ZrIrPtNi (space group No. 47); MACE-MPA-0 (machine-learned potential); wavenumber of the lowest-lying optical phonon at the Brillouin zone centre (negative if imaginary): 113.0 cm⁻¹
Ni3In (space group P63/mmc), +4.5% biaxial strain in the (11-20) plane; DFT-HSE06 (remark: doubtful); wavenumber of the lowest-lying optical phonon at the Brillouin zone centre (negative if imaginary): -542.7 cm⁻¹
CdAl2SeTe3 (space group P1), +1.5% uniaxial strain along [010]; DFT-PBEsol; wavenumber of the lowest-lying optical phonon at the Brillouin zone centre (negative if imaginary): 51.39 cm⁻¹; mean electronic dielectric constant ε_∞: 7.959; n_∞ (orientational average): 2.821
AuIn3As2Te2 (space group No. 115), shear strain of +2.25% between the [110] and [001] directions; PET-OMat-S (machine-learned potential); wavenumber of the lowest-lying optical phonon at the Brillouin zone centre (negative if imaginary): 23.70 cm⁻¹
Al4As3Sb (space group No. 38); DFT-PBEsol; wavenumber of the lowest-lying optical phonon at the Brillouin zone centre (negative if imaginary): 51.91 cm⁻¹
InAl3P4 (space group No. 38), P = 3 GPa; DFT-r2SCAN; wavenumber of the lowest-lying optical phonon at the Brillouin zone centre (negative if imaginary): 68.38 cm⁻¹; average κ_L at 300 K: 37.97 W/(m·K); average lattice thermal conductivity of the isotopically pure crystal at 300 K: 38.05 W/(m·K)
Cs2PtF4Cl2 (space group I4/mmm), +1% uniaxial strain along [001]; DFT-r2SCAN; wavenumber of the lowest-lying optical phonon at the Brillouin zone centre (negative if imaginary): 33.71 cm⁻¹; mean electronic dielectric constant ε_∞: 2.666; n_∞ (orientational average): 1.633; refractive index difference n_e − n_o: 0.150
MgHgPb2P4 (space group No. 82); PET-OMAD-S (machine-learned potential); wavenumber of the lowest-lying optical phonon at the Brillouin zone centre (negative if imaginary): 42.25 cm⁻¹; average κ_L at 300 K: 3.606 W/(m·K); phonon thermal conductivity perpendicular to the c-axis at 300 K: 3.704 W/(m·K); κ_L,c(300 K): 3.409 W/(m·K); average lattice thermal conductivity of the isotopically pure crystal at 300 K: 3.635 W/(m·K)
ZrCoZn (space group No. 63), uniaxial strain ε = -1.6% along [001]; DFT-r2SCAN; wavenumber of the lowest-lying optical phonon at the Brillouin zone centre (negative if imaginary): 131.2 cm⁻¹
CuSn2GaO4 (space group C2/m), +3% uniaxial strain along [001], other dimensions held; DFT-r2SCAN; wavenumber of the lowest-lying optical phonon at the Brillouin zone centre (negative if imaginary): 67.79 cm⁻¹
Rb2AuCl (space group Cmcm), +1.2% uniaxial strain along [010]; DFT-r2SCAN; wavenumber of the lowest-lying optical phonon at the Brillouin zone centre (negative if imaginary): 23.69 cm⁻¹
Ba3GaO4F (space group I4/mcm); DFT-HSE06; wavenumber of the lowest-lying optical phonon at the Brillouin zone centre (negative if imaginary): 28.25 cm⁻¹
Ti5VNiPd (space group No. 25), +4.5% biaxial strain parallel to (100), zero out-of-plane strain; PET-OMat-S (machine-learned potential); wavenumber of the lowest-lying optical phonon at the Brillouin zone centre (negative if imaginary): 108.2 cm⁻¹
WAu (space group Cmme), on the lattice of NbAu; DFT-PBEsol; wavenumber of the lowest-lying optical phonon at the Brillouin zone centre (negative if imaginary): -60.44 cm⁻¹
Y2InCu3O6 (space group No. 12), P = 12 GPa; DFT-r2SCAN; wavenumber of the lowest-lying optical phonon at the Brillouin zone centre (negative if imaginary): -74.38 cm⁻¹; mean electronic dielectric constant ε_∞: 4.892; n_∞ (orientational average): 2.212
Al4NAs2Sb (space group No. 82), in the Ga4NAs2Sb lattice; DFT-PBEsol; wavenumber of the lowest-lying optical phonon at the Brillouin zone centre (negative if imaginary): 97.36 cm⁻¹
PtAlPb (space group F-43m); DFT-HSE06; wavenumber of the lowest-lying optical phonon at the Brillouin zone centre (negative if imaginary): 134.4 cm⁻¹
KRbNaBiF6 (space group No. 216), in the KRbNaInF6 lattice; DFT-PBEsol; wavenumber of the lowest-lying optical phonon at the Brillouin zone centre (negative if imaginary): -114.0 cm⁻¹
Cd3ZnSe3Te (space group No. 6), (010) plane strained biaxially by -1.6%; DFT-r2SCAN; wavenumber of the lowest-lying optical phonon at the Brillouin zone centre (negative if imaginary): 33.81 cm⁻¹
ZrSi2CGe2 (space group Imm2), -3% biaxial strain in the (100) plane; DFT-PBEsol; wavenumber of the lowest-lying optical phonon at the Brillouin zone centre (negative if imaginary): 11.62 cm⁻¹
Ni2AuCd (space group No. 123), uniaxial strain ε = +1% along [100]; PET-MAD-S 1.6 (machine-learned potential); wavenumber of the lowest-lying optical phonon at the Brillouin zone centre (negative if imaginary): 86.87 cm⁻¹
LiSnGaF6 (space group P312); PET-MAD-S 1.6 (machine-learned potential); wavenumber of the lowest-lying optical phonon at the Brillouin zone centre (negative if imaginary): 87.74 cm⁻¹
CaAl2S4 (space group R-3m), +1.5% shear strain between [1-100] and [0001]; rVV10; wavenumber of the lowest-lying optical phonon at the Brillouin zone centre (negative if imaginary): 56.03 cm⁻¹
BaScGa (space group No. 129); HISS; wavenumber of the lowest-lying optical phonon at the Brillouin zone centre (negative if imaginary): 67.34 cm⁻¹